Crystal & System & Method & Remark & Result \\
\hline
bare (110) face of molybdenum & reaction MoCl5 → MoCl4* + Cl* at a full inhibitor layer of 1-hexene (bound by BuCHCH2 → C6H11* + ½ H2; 0.7 per nm²), 1.54 nm² surface unit cell, gas-phase pressure of 10 Pa & transition-state theory on r2SCAN+rVV10 & not checked against measurements; an upper limit; other bonds change too; with estimated vibrations & log10 of the net turnover frequency in s⁻¹ at 250 °C, neglecting competing reactions 4.1; log10 of the net turnover frequency in s⁻¹ at 400 °C, neglecting competing reactions 4.1; log10 of the net turnover frequency in s⁻¹ at 550 °C, neglecting competing reactions 4.0 \\
amorphous SiO2 with 4.1 OH/nm² & reaction Ru(chd)(CO)3 → Ru(chd)(CO)2* + CO (Ru(chd)(CO)3 = tricarbonyl(1,3-cyclohexadiene)ruthenium) at a full inhibitor layer of (dimethylamino)trimethylsilane (bound by SiMe3(NMe2) + H* → SiC3H9* + C2H7N; 2.8 per nm²), 1.45 nm² surface unit cell, gas-phase pressure of 10 Pa & transition-state theory on HSE06-D3(BJ)//r2SCAN+rVV10 & not checked against measurements; a product has no bond to the surface, and might desorb; from a constrained structure, not a true saddle; one patch of a glass that a learned potential made; the slab has a lower form; with estimated vibrations & log10 of the net turnover frequency in s⁻¹ at 150 °C, neglecting competing reactions -20.9; log10 of the net turnover frequency in s⁻¹ at 250 °C, neglecting competing reactions -17.0; log10 of the net turnover frequency in s⁻¹ at 350 °C, neglecting competing reactions -14.3 \\